We ran HSE06@PBE on GeSi2N4 (P21/m) and found that its calculated energy gap is 5.22 eV.

We ran PBEsol on MgFeO2 (P4/mmm) and found that its atomic volume is 9.8 Å^3/atom.